Simulation summary

With HSE06, we obtain for Lu₃Ni₅O₁₂ (Ia3̄d) a sizes of the largest moments within atomic spheres (Ni) of 1.96 μB and a sizes of the largest moments within atomic spheres (O) of 0.18 μB.
With r2SCAN, we obtain for TaMnRuIr (F4̄3m) a sizes of spin moments (with spin-orbit coupling, Mn) of 3.96 μB, a sizes of spin moments (with spin-orbit coupling, Ru) of 0.53 μB, a sizes of spin moments (with spin-orbit coupling, Ir) of 0.34 μB and a net spin moment (with spin-orbit coupling) of 4.88 μB per formula unit.
With HSE06, we obtain for PbPtF₆ (R3̄m) a calculated least direct gap of 4.34 eV, a calculated band gap with spin-orbit coupling of 3.60 eV and a calculated least direct gap with spin-orbit coupling of 3.87 eV.
Calculations on LiBrF₄ (I4̄) with r2SCAN yield an energy above hull of 29 meV/atom, a cohesive energy of 2.73 eV/atom and a density of 2.99 g/cm³.